DFT results

At the HSE06 level, Pd replacing Y in YAl₃N₄ (Cm, no. 8) (ordered alloy) shows a ZPL position for electron capture by a center of charge 0 of 1.92 eV, a relaxation energy for electron capture in charge state 0 of 0.51 eV, a mean phonon energy ħω for electron capture at q = 0 of 77 meV, a Huang–Rhys factor (lower bound) for electron capture in the 0 charge state of 6.7, a classical barrier height Eb for radiationless electron capture at defect charge 0 of 0.96 eV and a luminescence band maximum for radiative capture of an electron by the defect with charge 0 of 1.40 eV.
At the r2SCAN level, ZnSe (F-43m) with In on 3.12% of the Zn sites (6.9×10²⁰ cm⁻³) (periodic array of neutral dopants, at the undoped r2SCAN lattice, no spin-orbit coupling) (remark: not checked against measurements) shows a computed intrinsic band gap of the host material of 1.851 eV.
According to r2SCAN, K at a substitutional site in Ir (Fm3̄m, no. 225) (remark: not checked against measurements) has a dissolution energy of K, referenced to bulk K of 5.19 eV.
At the harmonic transition-state theory on optB88-vdW//rev-vdW-DF2 level, *SiH₃N(C(CH₃)(NCH₃))(CH₃) → *Me-amd + *SiH₃ over Ni(111) (Me-amd: N,N'-dimethylacetamidinate) (remark: the same calculation in rev-vdW-DF2 missed its lab check on barriers; it probably has a faster way to split; only an estimate, as no saddle converged; a reactant or product has no intact minimum) shows a log10 of the reverse rate constant in s⁻¹ at 300 °C, per site at unit coverages of -5.5.